Computed values

According to rev-vdW-DF2, the neutral Se vacancy (V_Se) (next to 3 Mo) in MoSe2TaTe2 (space group #156) (pure-element reservoirs, 24-atom supercell) has a defect formation energy of 3.5 eV.

According to GGA-PBEsol, a Ga4InP5(100) slab (space group #44) (7.9 Å thick) has an ionization potential (IP) of 5.4 eV.

At the PET-OMAD-S (machine-learned potential) level, Cd3S3Se2Zn2 (space group #160) shows a lowest optical-branch frequency at the BZ center (negative for an imaginary mode) of 28.79 cm-1.

According to GGA-PBE, the neutral Al vacancy (V_Al) (next to 3 P and 1 Sb) in Al3AsPSb (space group #156) (simulation box of 24 atoms) (remark: doubtful: the moment doesn't fit the electron count, so bands are partly filled on this k-mesh) has a M_tot per cell of 0.669 Bohr magnetons and a maximum spin magnetic moment on a single atom of 0.058 Bohr magnetons.